At the DFT-PBEsol level, CaO$_{10}$V$_{4}$ [Pmm2] (alternating spin-up and spin-down (100) planes) shows a calculated E$_{gap}$ of 0.00 eV.

According to DFT-r2SCAN, SnGe3C10 [R3m] has a density ρ of 5.559 g/cc, an average distance from each atom to its closest neighbor of 1.716 angstrom, a lattice constant a of 2.820 angstrom, a unit cell dimension c of 59.41 angstrom and an average C-site bond length (4 nearest neighbors) of 1.732 angstrom.